Simulation summary

BaZrO3 (Pm-3m), cubic perovskite structure, in tension along [111], other stresses relaxed by r2SCAN (remark: past the first instability in r2SCAN) → length of the most stretched Ba–O bond at 52.5% tensile strain 4.031 Å, length of the most stretched Ba–O bond at 55% tensile strain 4.086 Å, length of the most stretched Ba–O bond at 57.5% tensile strain 4.141 Å